Computed values

1. Pbca ZrO₂ doped with 3.12% Ge on the cation sublattice plus 1.56% uncompensated vacancies on the O sublattice, cell and ions relaxed to zero stress, single Zr₃₁GeO₆₃ SQS cell: r2SCAN+rVV10 volume per cation site 33.75 Å³
2. gas-phase DEA channel Ru(CO)₄(NH₃) + e⁻ → Ru(CO)₃(NH₃)⁻ + CO: B2GP-PLYP-D3(BJ)//ωB97X-D3(BJ) (remark: not checked against measurements) thermochemical threshold energy at 0 K 0.41 eV
3. wurtzite-structured Al₀.₇₅Sc₀.₂₅N(0001) thin film with zirconium (0001) top and bottom electrodes shorted together, 8-cation-layer film, minority cations ordered in zigzag chains, hcp-Zr electrodes strained to the film lattice, monodomain: r2SCAN+rVV10 (remark: not checked against measurements) mean out-of-plane polar cation-anion offset in the bulk 0.55 Å
4. the gas-phase dissociative electron attachment e⁻ + CF3OCH3 → CH3OCF2 + F⁻, parent molecule: methyl trifluoromethyl ether: r2SCAN-D4//ωB97X-D3(BJ) (remark: not checked against measurements) thermochemical threshold energy at 0 K 2.02 eV
5. α-gallium oxide (space group R-3c), Moᵢ defect: DD-RSH-CAM (remark: a lower state may be missing; the guest may have taken a host atom's site; this method missed its lab check on levels) emission width at 300 K (hole capture at charge +3) 0.73 eV
6. NiSi (nickel monosilicide) (space group Pnma), MnP-type, b < a < c, uniaxial strain perpendicular to (100), transverse lattice vectors fixed: r2SCAN meta-GGA lowest phonon frequency (over a small supercell's wavevectors without the translations, negative if imaginary, at 18% tensile strain) 1.98 THz
7. monoclinic hafnium oxide (space group P2₁/c), B_Hf defect, charge 0, spin 1/2, about C1 symmetry, nucleus: Hf with 7 O at 2.02 to 2.35 Å, 2.11 Å from the atom with the most spin: PBEsol on HSE06 geometries net spin on the atom (in its Voronoi cell) -0.010 electrons
8. gas-phase DEA channel SnH₃(NiPr₂) + e⁻ → SnH₃⁻ + NiPr₂: PBE0-D3(BJ)//ωB97X-D3(BJ) (remark: not checked against measurements) thermochemical threshold energy at 0 K 0.53 eV
9. C15 HfZn2 (space group Fd-3m): RPBE//rev-vdW-DF2 (remark: only collinear orders in a small cell were searched) net magnetic moment per formula unit 0.83 μB, largest atomic moment 0.68 μB
10. amorphous InZnO_x (In/Zn = 1/5), O atom (of those within 4 Å) whose 1s level changes most at interstitial H (charge -1): r2SCAN ΔSCF (remark: not checked against measurements; a learned potential made the glass; without the cell's charged background, about 0.2 eV higher per unit of positive charge; most sites probably have a lower form) core-level O 1s binding-energy shift (relative to its element's mean in the defect-free film, mean over 8 sites) -0.15 eV, core-level O 1s binding-energy shift (relative to its element's mean in the defect-free film, lowest of 8 sites) -0.48 eV, core-level O 1s binding-energy shift (relative to its element's mean in the defect-free film, highest of 8 sites) 0.37 eV
11. magnesium-doped ZrO₂, monoclinic P21/c polymorph, 9.38% cation-site substitution, 4.69% of O sites vacant as compensation, cell and ions relaxed to zero stress, single Zr₂₉Mg₃O₆₁ SQS cell: r2SCAN meta-GGA (remark: not checked against measurements) mean optical permittivity 4.61
12. single gas-phase pair of neutral Cl and Tl atoms, lowest-energy state found, zero impact parameter, as a function of c.m. collision energy: scalar-relativistic PBE0 (remark: not checked against measurements) distance of closest approach (at 300 eV) 0.858 Å, distance of closest approach (at 1000 eV) 0.619 Å, distance of closest approach (at 3000 eV) 0.4331 Å
13. B2 nickel monoaluminide, Sc_Ni defect: RPBE (remark: not checked against measurements) isotropic principal value of the elastic dipole (positive if it expands the crystal) 13.8 eV
14. ZnO (zinc oxide) (space group P6₃mc), interstitial sodium at an IDB*-type inversion domain boundary on the (10-10) plane, charge state +1: HSE06 on r2SCAN geometries (remark: not checked against measurements) segregation energy (on the lowest site in the fault, negative if bound) -0.763 eV
15. Cl dissociation step SiClOC(CH₃)(CHC(CH₃)(O))(ad) → SiOC(CH₃)(CHC(CH₃)(O))(ad) + Cl(ad) on the Si-terminated PtSi(011) slab (bulk cell with b < a < c): optB88-vdW//rev-vdW-DF2 (remark: not checked against measurements) reaction energy (each species adsorbed separately) 0.04 eV
16. ordered Sc₀.₁₂₅Al₀.₈₇₅N (space group Cm), W_Al defect, ordered compound, not a random alloy, Wyckoff site 2a, 4 × N at d_avg = 1.91 Å: DD-RSH-CAM distance from the W atom to its nearest neighbour, N (charge +3) 1.84 Å, displacement of the W atom from the lattice site (charge +3) 0.05 Å, distance from the W atom to its nearest neighbour, N (charge +2) 1.90 Å, displacement of the W atom from the lattice site (charge +2) 0.17 Å, distance from the W atom to its nearest neighbour, N (charge +1) 1.94 Å, displacement of the W atom from the lattice site (charge +1) 0.29 Å